crystal & system & method & remark & result \\
\hline
otherwise clean GaAs(110) surface & reaction AsH3(g) + Cl* → AsH2* + HCl(g) (exchange with a surface group; the molecule's H atom bonds to the surface group's Cl atom, and the rest of the molecule stays on the surface) at a surface Ga atom, H* on an As next to the site, 1.35 nm² cell & r2SCAN+rVV10 & - & transition-state interatomic distance of the H–Cl bond made in the reaction 1.42 angstrom; d(As–H) at the TS (bond cleaved) 2.10 angstrom; d(Ga–Cl) at the TS (bond cleaved) 2.76 angstrom; lower bound on the size of the imaginary frequency along the reaction coordinate at the TS 71 cm⁻¹ \\
bare (0001) face of beta-Si$_{3}$N$_{4}$ & Ta atom (bonded to 5 Cl, and to N of the surface) of intact adsorbed TaCl5, adsorbate coverage of 0.67 per nm² & HSE06 ΔSCF on r2SCAN+rVV10 geometries & its lab check passed, but had no case like this; the surface is metastable, as it has a lower form; partly dissociated, with a bond stretched by over 18%; its calibration, in a metal, may not carry over; less sure, as electrons probably drifted into a level that the hole pulls down; less sure for a transition metal in a compound & binding energy E$_{b}$ of the tantalum 4f7/2 level with respect to the vacuum level of the surface without adsorbates (calibrated to one measured line) 32.40 eV \\